crystal & space group & case & functional & calculated electronic gap between occupied and empty levels [eV] \\
\hline
zinc-blende mercury selenide & #216 & B$_{\mathrm{Hg}}$, 12.5% B & SG4 & 0.000 \\